Computed values

1. α-MoO₃ (space group Pnma, orthorhombic), Pd_Mo center, doped with 12.5% palladium: PBEsol+DMFT max. long-lived d moment (PM state) 0.033 Bohr magnetons, largest equal-time local magnetic moment of any d shell 1.187 Bohr magnetons
2. ZrCoNiZn (space group F4̄3m, cubic): MACE-MPA-0 (machine-learned potential) G_H 39.74 GPa, polycrystalline Young's modulus (Hill) 109.4 GPa, c11 166.4 GPa, c12 137.9 GPa, c44 76.52 GPa, isotropic Poisson ratio (VRH) 0.376
3. Pt₂PdIn₄, (101̄1) surface slab, thickness ≈ 7 Å, indices referred to the ordered cell, Al substituted for the outermost In: HSE06 computed electronic band gap 0.00 eV
4. VPt2SSe5 (space group Cm), sheet, 1 layer: MVS (remark: doubtful) ionization potential 5.67 eV
5. TaNb₂C₃ (space group P4/nmm, tetragonal), (100) facet, thickness t = 9.4 Å: SG4 E_vac − E_F 3.74 eV
6. RbScHgBr₆ (space group P312, trigonal): HSEsol computed electronic band gap 3.10 eV
7. AcTlSe₂ (space group R3̄m, rhombohedral), (112̄0) facet, thickness t = 11.3 Å: HSE06 computed minimum direct band gap 1.939 eV
8. InGa₃AsSb₃ (space group Pm, monoclinic), P_Sb center (site 2 of 3), 1 in every 12 substituted: PBEsol substitution energy -0.63 eV
9. In₃AlP₃As (space group Cm, monoclinic), V_In⁰ center (site 2 of 2), relative to the pure elements, supercell of 32 atoms: r²SCAN+D3(BJ)-ATM (remark: doubtful: it includes the strain energy of another functional's geometry) E_f 3.79 eV
10. Ag₄CuIn₃ (space group P3m1, trigonal), V_Cu⁰ center, 32-site supercell: HISS (remark: doubtful) N(E) within ~0.4 eV of E_F 0.242 states/eV per atom
11. IrPt₃ (space group P4/nmm, tetragonal), (100) facet, thickness t = 8.2 Å: r2SCAN (remark: doubtful: it includes the strain energy of another functional's geometry) E_surf 2.32 J m-2
12. Zr₂NiAsP (space group P6₃/mmc, hexagonal), Ni_As⁰ center, 30-site supercell: PBEsol+DMFT max. long-lived d moment (PM state) 0.098 Bohr magnetons, largest equal-time local magnetic moment of any d shell 1.039 Bohr magnetons
13. Mn₃Rh₂Pt (space group P3̄m1, trigonal), (101̄0) facet, thickness t = 11.1 Å: HSE06 (remark: doubtful: it includes the strain energy of another functional's geometry) E_surf 2.02 J m-2
14. Rh₄PtAl₅ (space group P4/mmm, tetragonal), V_Al⁰ center (site 2 of 3), relative to the pure elements, supercell of 40 atoms: MACE-MPA-0 (machine-learned potential) E_f 1.67 eV
15. SrVSbO₆ (space group Cm, monoclinic): PBEsol atomic volume 13.9 Å3/atom
16. L21 NbRu₂Al, Ca_Nb center, 1 in every 8 substituted: PBEsol substitution energy 2.88 eV